Simulation summary

| compound | symmetry | method | mean Fe spin moment together with the spin it induces in its surroundings [μB] |
|---|---|---|---|
| Sr2FeO3F | P4/nmm | DFT (r2SCAN) | 4.69 |